Cu2ZnGeTe4 [I-42m]
functional: PBE0
calculated HOMO-LUMO energy gap ΔE_HL: 1.169 eV

MgHfBi intermetallic [P4/nmm], (100) face, 8.7 Å thick film
functional: vdW-DF3-opt1
N(E) within ~0.2 eV of E_F: 0.388 states/eV per atom

cadmium dichloride [R-3m], atomically thin sheet, 2-layer slab
functional: HSE06@PBE
valence band maximum below the vacuum level: 8.9 eV

NiC4N2H8O4 [C2/m], Cl substituting for O, 1 in 8
functional: SCAN+rVV10
calculated largest energy gap near the Fermi level: 1.287 eV
calculated HOMO-LUMO energy gap ΔE_HL: 1.287 eV

TiTaRu6 intermetallic [P4/mmm], neutral ruthenium monovacancy (V_Ru) (next to 8 Ru, 2 Ta and 2 Ti), 32-atom supercell, referenced to the pure elements
functional: r2SCAN meta-GGA
formation enthalpy: 2.0 eV

LaZrSbO6 [P312]
functional: r2SCAN+D3(BJ)-ATM
average volume per atom: 14 Å3/atom

MgCdRh8Zn4Ge2 [I4/mmm]
functional: HSE06 hybrid DFT
average volume per atom: 14 Å3/atom

Sr2Ir2GaGe [P4mm], Zn substituting for Ge, 1 in 4
functional: DFT-LDA
N(E) within ~0.4 eV of E_F: 0.425 states/eV per atom